compound, space group, method, remark, highest Γ-point phonon frequency [1/cm]
BaAl₂Sn₂, P4/nmm, DFT-PBEsol, without LO-TO splitting, 277